DFT results

Ti2SnBaO6 [P4/mmm] was studied in SevenNet-l3i5 (machine-learned potential), where its lowest optical phonon at the zone centre (negative if imaginary) equals -230.5 cm⁻¹.

ReWSe4 [P-6m2] was studied in PBE, where its density of states within about 0.2 eV of the Fermi level equals 0.537 states/eV per atom, its spin polarisation near the Fermi level equals 24.91 % and its largest spin moment on one atom equals 0.500 μB.